{"formula": "amorphous Ta₂O₅ with 4.7 OH/nm²", "case": "reaction O-H* + Ru(tmm)(CO)3 → O-Ru(CO)3(tmm·H)* (Ru(tmm)(CO)3 = tricarbonyl(trimethylenemethane)ruthenium) at a full inhibitor layer of aniline (bound by aniline + OH* → C6H6N* + H2O; 3.9 per nm²), less one molecule per cell,, cell footprint 1.27 nm², gas pressure set to 10 Pa", "xc": "transition-state theory on ωB97M-V//r²SCAN+rVV10", "remark": "not checked against measurements; one patch of a glass that a learned potential made; the slab has a lower form; with estimated vibrations", "Arrhenius activation energy of the reaction from the adsorbed state (250 °C) [eV]": 1.20, "log10 of the rate constant of the reaction from the adsorbed state in s⁻¹ (250 °C)": 0.6, "log10 of the reverse rate constant in s⁻¹ (250 °C)": 0.5, "log10 of the forward rate per site in s⁻¹, ignoring the reverse reaction (250 °C)": -6.9}
{"formula": "α-cristobalite SiO₂(101) slab bearing 4.9 single silanols (≡Si-OH) per square nanometer of surface", "case": "band of the Si-O stretch of OH bonded to Hf and Si (mixed with the motion of the slab's own bonds; one mode per cell) at the reacting site after the step O-H* + HfBr4 → O-HfBr3* + HBr, cell area 1.6 nm²", "xc": "r²SCAN+rVV10", "remark": "the product may have lower forms", "mean length of the stretching bonds [Å]": 1.677, "Cartesian force constant between the bond's two atoms (along the bond) [eV/Å²]": 18.4}
{"formula": "self-trapped hole center in a-Ga₂O₃ (peroxide configuration, q = +2)", "case": "average over VBM sites, EF at the CBM, referenced to the pristine film", "xc": "HISS", "remark": "a learned potential made the glass; not checked against measurements, and a related check on crystals missed", "formation energy (charge +2) [eV]": 5.78}
{"formula": "clean Mo(110) surface", "case": "reaction C2H5S* + H2 → C2H6S + H* at a full inhibitor layer of diethyl sulfide (bound by Et2S → C2H5S* + C2H5*; 2.6 per nm²), 1.54 nm² supercell", "xc": "optB88-vdW//r²SCAN+rVV10", "remark": "r2SCAN+rVV10 missed its lab check on layers' densities and losses; the reference surface relaxed to a lower form; the saddle may be that of another motion", "activation barrier (from the adsorbed state) [eV]": 0.66, "transition-state energy (relative to the separated reactants) [eV]": 0.57, "largest barrier from a minimum on the path itself [eV]": 1.67}
{"formula": "gas-phase ion-pair formation e⁻ + Ge(allyl)2 → Ge(allyl)⁺ + allyl⁻ + e⁻", "xc": "ωB97M-V//ωB97X-D3(BJ)", "remark": "not checked against measurements", "thermochemical threshold energy at 0 K [eV]": 8.09}
{"formula": "Rh(CO)* → Rh* + CO* step on aluminum/rhodium-terminated RhAl(110)", "xc": "RPBE//rev-vdW-DF2", "remark": "this method puts whole depositions too far uphill", "reaction energy (each species adsorbed separately) [eV]": 0.15}
{"formula": "melt-quenched amorphous InGaZnO₄ (quench rate 3 K/ps)", "case": "Zn atom (bonded to 4 O; 3.51 Å from the defect) at an O vacancy holding one H (charge +1; as H on metal; the missing O was bonded to 1 Ga and 3 Zn; nearest metals Ga at 1.8 Å, Zn at 1.9 Å, Zn at 2.9 Å, Zn at 3.1 Å and Ga at 3.3 Å)", "xc": "LAK on r²SCAN geometries", "remark": "such values missed their lab check; a learned potential made the glass; includes a lasting rearrangement of the glass; the sign means little, as η is near 1", "quadrupole coupling C_Q of ⁶⁷Zn [MHz]": 17.0}
{"formula": "amorphous In-Ga-Zn oxide (In:Ga:Zn = 5:1:3)", "case": "O atom (bonded to 1 In, 1 Ga and 1 Zn at 1.88 to 2.11 Å), defect-free, quenched sample 3", "xc": "LAK on r²SCAN geometries", "remark": "such values missed their lab check; a learned potential made the glass", "quadrupole coupling C_Q of ¹⁷O [MHz]": 5.25}
{"formula": "the reaction Al(CH3)3Cl* → Al(CH3)2Cl* + CH3* on Al-terminated Al3Ti(110)", "xc": "harmonic transition-state theory on RPBE//rev-vdW-DF2", "remark": "an adsorbate has partly split", "log10 of the backward rate constant in s⁻¹ (300 °C, per site at unit coverages)": 5.5}
{"formula": "Si(100)-(2×1):H with one H per dimer atom", "case": "reaction Si-H* + Hf(MeCp)2Me(OMe) → Si-Me* + HfH(MeCp)2(OMe) (Hf(MeCp)2Me(OMe) = methoxo(methyl)bis(methylcyclopentadienyl)hafnium), 1.18 nm² supercell", "xc": "ωB97M-V//r²SCAN+rVV10", "remark": "not checked against measurements", "reaction energy (from the separated reactants to the adsorbed products) [eV]": -0.99, "reaction energy (from the separated reactants to the separated products) [eV]": -0.26, "desorption energy of the gaseous product [eV]": 0.73}
{"formula": "amorphous Si₂N₂O terminated with 1.7 NH₂, 3.4 OH and 3.4 NH groups per nm²", "case": "etch step (*NH)2(*O)Si(OH) + HF(g) → (*NH)(*O)SiF(OH) + *NH2 (HF breaking the Si-N back bond), Si site with initial bond lengths Si-O 1.62, 1.66 Å and Si-N 1.70, 1.73 Å, breaking the 1.73 Å bond, 1.18 nm² cell", "xc": "HSE06-D3(BJ)//r²SCAN+rVV10", "remark": "not checked against measurements; its edge-sharing tetrahedra may be unusually reactive; one patch of a glass that a learned potential made; one site of one small amorphous model; the surface is metastable, as it has a lower form", "reaction energy (from the separated reactants to the product) [eV]": -0.89}
{"formula": "SiH₂Cl_ad → SiH₂_ad + Cl_ad on IrSi (011) (Si-terminated, axes b < a < c)", "xc": "r²SCAN+rVV10//rev-vdW-DF2", "remark": "the same calculation in rev-vdW-DF2 missed its lab check", "activation barrier from the adsorbed reactant [eV]": 0.12}